crystal & system & functional & remark & result \\
\hline
O-vacancy defect in a-In-Ga-Zn-O of metal composition In:Ga:Zn = 1:3:6 (atomic) & 154-atom sample no. 7 & HSE06 (relaxed in HSE06) & a learned potential made the glass; not checked against measurements & minimax barrier for long-range diffusion starting at the lowest-energy site, charge state +2 1.87 eV \\
interstitial H in non-crystalline In-Zn oxide of metal ratio In:Zn = 1:3 & 153-atom sample no. 6 & HSE06 hybrid DFT & a learned potential made the glass; the activation energy is too high, to judge by measurements & minimax barrier for long-range diffusion starting at the lowest-energy site, charge state +1 1.56 eV \\
O-vacancy defect in a-In-Ga-Zn-O of metal composition In:Ga:Zn = 1:1:4 (atomic) & mean over samples & HSE06 (relaxed in HSE06) & a learned potential made the glass; not checked against measurements & minimax barrier for long-range diffusion starting at the lowest-energy site, charge state +2 1.58 eV \\
H_i in a melt-quenched a-InGaZnO$_4$ model, dT/dt = -270 K/ps during the quench & 168-atom sample no. 4 & HSE06 (relaxed in HSE06) & a learned potential made the glass; the activation energy is too high, to judge by measurements; the highest saddle's energy is only estimated & minimax barrier for long-range diffusion starting at the lowest-energy site, charge state +1 1.45 eV \\
interstitial H in non-crystalline Ga-Zn oxide of metal ratio Ga:Zn = 5:1 & mean over samples & HISS & a learned potential made the glass; the activation energy is too high, to judge by measurements & minimax barrier for long-range diffusion starting at the lowest-energy site, charge state +1 1.54 eV \\
interstitial H in amorphous In-Zn oxide (In:Zn = 2:1) & 168-atom sample no. 5 & r2SCAN meta-GGA & a learned potential made the glass; the activation energy is too high, to judge by measurements & minimax barrier for long-range diffusion starting at the lowest-energy site, charge state +1 1.31 eV \\
interstitial H in non-crystalline Ga-Zn oxide of metal ratio Ga:Zn = 1:1 & 162-atom sample no. 6 & HSE06 (relaxed in HSE06) & a learned potential made the glass; the activation energy is too high, to judge by measurements & minimax barrier for long-range diffusion starting at the lowest-energy site, charge state +1 1.35 eV \\
interstitial H in non-crystalline In-Ga oxide of metal ratio In:Ga = 3:1 & 180-atom sample no. 3 & HSE06 hybrid DFT & a learned potential made the glass; the activation energy is too high, to judge by measurements & minimax barrier for long-range diffusion starting at the lowest-energy site, charge state +1 1.27 eV \\
interstitial H in amorphous In-Ga-Zn oxide (In:Ga:Zn = 5:1:6) & 162-atom sample no. 5 & HSE06 (relaxed in HSE06) & a learned potential made the glass; the activation energy is too high, to judge by measurements & minimax barrier for long-range diffusion starting at the lowest-energy site, charge state +1 1.09 eV \\
interstitial H in amorphous Ga2O3 & 180-atom sample no. 4 & DD-PBE0 & a learned potential made the glass; the activation energy is too high, to judge by measurements & minimax barrier for long-range diffusion starting at the lowest-energy site, charge state +1 1.37 eV \\
hydrogen interstitial (H_i) in a-In-Ga-Zn-O with In:Ga:Zn = 1:4:1 & mean over samples & r2SCAN meta-GGA & a learned potential made the glass; the activation energy is too high, to judge by measurements & minimax barrier for long-range diffusion starting at the lowest-energy site, charge state +1 1.42 eV \\
interstitial H in non-crystalline Ga-Zn oxide of metal ratio Ga:Zn = 2:1 & 168-atom sample no. 2 & HSE06 (relaxed in HSE06) & a learned potential made the glass; the activation energy is too high, to judge by measurements & minimax barrier for long-range diffusion starting at the lowest-energy site, charge state +1 1.19 eV \\